DFT results

| crystal | system | method | remark | initial-state oxygen 1s core-electron binding energy minus its mean value in the film without defects [eV] | O 1s binding energy shift in the initial-state approximation, relative to the same atom without the defect [eV] |
|---|---|---|---|---|---|
| a-InGaZnO₄ at a low density of 5.53 g/cm³ | O atom (bonded to 1 Ga and 2 Zn; 3.27 Å from the defect) at interstitial H (charge -1; as a hydroxyl; nearest metals Zn at 2.4 Å, Ga at 2.4 Å, Ga at 2.5 Å, Ga at 2.6 Å and In at 2.7 Å) | DFT (r2SCAN) | not checked against measurements; a learned potential made the glass; metals trap two of the electrons, and in HSE06 such forms are almost never as stable as charge +1; includes a lasting rearrangement of the glass; without the cell's charged background, about 0.2 eV higher per unit of positive charge; with the core hole its sign may differ | -0.01 | 0.34 |